At the GGA-PBEsol level, monoclinic Ag₃Cl₅ [C2/m, no. 12] (+3% uniaxial strain along [010]) shows a density of states within about 0.2 eV of the Fermi energy of 0.273 states/eV per atom, a strain-induced change in total energy of 1.050 meV atom⁻¹ and a σ_uniaxial (tensile > 0) of 0.578 GPa.

At the HISS level, cubic FeCo₂Pb [Fm3̄m, no. 225] shows a density of states within about 0.2 eV of the Fermi energy of 0.402 states/eV per atom, a spin polarization ratio near the Fermi energy of -58.67 % and a maximum atom-resolved spin moment of 3.418 μB.

At the vdW-DF-cx level, rock-salt GaTe [Fm-3m] (+1.5% uniaxial strain along [001]) shows a density of states within about 0.2 eV of the Fermi energy of 0.426 states/eV per atom, a Fermi-surface average of v_F of 10.67 10⁵ m/s, a strain-induced change in total energy of 1.062 meV atom⁻¹ and a σ_uniaxial (tensile > 0) of 0.839 GPa.

According to GGA-PBEsol, an isolated sheet of NbSnSe₄ (+3% biaxial strain in its plane) has a density of states within about 0.2 eV of the Fermi energy of 0.509 states/eV per atom, a strain-induced change in total energy of 14.68 meV atom⁻¹ and a mean in-plane 2D stress (positive = tensile) of 1.809 N/m.

According to DFT-LDA, trigonal Nb₂Co₄Al₃ [P3̄m1, no. 164] has a density of states within about 0.2 eV of the Fermi energy of 0.985 states/eV per atom, a spin polarization ratio near the Fermi energy of -1.45 % and a maximum atom-resolved spin moment of 0.344 μB.

According to MS-PBEl, tetragonal PtNi₂Ge [I4̄m2, no. 119] has a density of states within about 0.2 eV of the Fermi energy of 0.751 states/eV per atom and a Fermi-surface average of v_F of 3.501 10⁵ m/s.

According to N12, hexagonal Ti₂Sn [P6₃/mmc, no. 194] has a density of states within about 0.2 eV of the Fermi energy of 0.640 states/eV per atom.

At the DFT-LDA level, Au2AgSn4 [R-3m] (at 3 GPa) shows a density of states within about 0.2 eV of the Fermi energy of 0.394 states/eV per atom.

According to HSE12, cubic TiBi [P2₁3, no. 198] has a density of states within about 0.2 eV of the Fermi energy of 0.361 states/eV per atom, a G_H of 38.75 GPa, a Young's modulus (Voigt–Reuss–Hill average) of 103.3 GPa, a C11 of 178.6 GPa, a C12 of 66.05 GPa and a C44 of 30.07 GPa.

At the WC level, tetragonal LaAu₂Li₂ [I4/mmm, no. 139] shows a density of states within about 0.2 eV of the Fermi energy of 0.486 states/eV per atom.

At the GGA-PBEsol level, tetragonal MnFe₂Pt₂Pd [P4/mmm, no. 123] shows a density of states within about 0.2 eV of the Fermi energy of 0.726 states/eV per atom, a spin polarization ratio near the Fermi energy of -31.08 % and a maximum atom-resolved spin moment of 3.442 μB.

According to LDA (VWN), hexagonal Zr₄PbCdC₂ [P6̄m2, no. 187] (on the lattice of Zr4GeCdC2) has a density of states within about 0.2 eV of the Fermi energy of 0.537 states/eV per atom.

According to GGA-PBEsol, TaAu [P4/mmm] has a density of states within about 0.2 eV of the Fermi energy of 0.661 states/eV per atom, a Fermi-surface average of v_F of 6.280 10⁵ m/s, a G_H of 83.22 GPa, a Young's modulus (Voigt–Reuss–Hill average) of 221.5 GPa, a C11 of 316.7 GPa and a C12 of 144.8 GPa.

According to optB88-vdW, orthorhombic TaMo₃ [Immm, no. 71] (+2% uniaxial strain along [001], other dimensions held) has a density of states within about 0.2 eV of the Fermi energy of 0.505 states/eV per atom and a Fermi-surface average of v_F of 7.213 10⁵ m/s.

According to TM, NaInAs [C2/m] has a density of states within about 0.2 eV of the Fermi energy of 0.073 states/eV per atom.

According to GGA-PBEsol, ReMn2Ga [Fm-3m] (remark: doubtful: the average over energy may be far from the value at the Fermi level itself, and can even change the other way) has a density of states within about 0.2 eV of the Fermi energy of 0.665 states/eV per atom.

At the r2SCAN meta-GGA level, La4CoAg2 [C2/m] (at 4 GPa) shows a density of states within about 0.2 eV of the Fermi energy of 0.882 states/eV per atom.

At the HSE06 hybrid DFT level, Ta2Ir [I4/mmm] shows a density of states within about 0.2 eV of the Fermi energy of 0.723 states/eV per atom and a Fermi-surface average of v_F of 4.717 10⁵ m/s.

According to SOGGA, hexagonal Zr₄HgC₂Bi [P6̄m2, no. 187] has a density of states within about 0.2 eV of the Fermi energy of 0.535 states/eV per atom.

According to r2SCAN+rVV10, rhombohedral GeSbTe₃ [R3m, no. 160] (+4.5% biaxial strain in the (0001) plane, other dimensions held) has a density of states within about 0.2 eV of the Fermi energy of 0.683 states/eV per atom and a mean in-plane normal stress in the tension-positive convention of 3.531 GPa.

At the v2-sregTM level, rhombohedral Sc₂NiInO₆ [R3, no. 146] shows a density of states within about 0.2 eV of the Fermi energy of 0.344 states/eV per atom, a spin polarization ratio near the Fermi energy of 100 % and a maximum atom-resolved spin moment of 0.907 μB.

At the HISS level, tetragonal PdPtNiGa [P4/nmm, no. 129] shows a density of states within about 0.2 eV of the Fermi energy of 0.355 states/eV per atom.

At the DFT-LDA level, cubic Si [Pm3̄m, no. 221] shows a density of states within about 0.2 eV of the Fermi energy of 0.423 states/eV per atom, a G_H of 27.35 GPa, a Young's modulus (Voigt–Reuss–Hill average) of 75.33 GPa, a C11 of 209.7 GPa, a C12 of 48.74 GPa and a C44 of 10.55 GPa. When Si (Fd-3m) is measured, the shear modulus is 68.9 GPa. When Si (diamond, Fd-3m) is measured, the Young's modulus is 160 GPa.

According to r2SCAN+rVV10, CoSn8 [P-62m] (remark: doubtful) has a density of states within about 0.2 eV of the Fermi energy of 0.498 states/eV per atom.